Simulation summary

formula & measured & functional & formation energy from the elements [eV/atom] \\
\hline
zircon-type ZrSiO$_{4}$ & formation enthalpy = -2034.2 kJ/mol (zircon, 298 K) & PBE0 & -3.30 \\